First-principles data

r2SCAN predicts that the 30° basal-plane Shockley partial in SiC (P63mc) (4H polytype, Burgers vector 1/3⟨1-100⟩, line along ⟨11-20⟩, glide plane (0001), core structure: shuffle set, without the glide set's core column, dipole array with cores 17 Å apart) (remark: not checked against measurements; the cell has little or no gap, so it may not be converged) has a smallest Si-C bond distance at the Si core of 1.84 Å and a d_max(Si–C) at the Si core of 1.95 Å.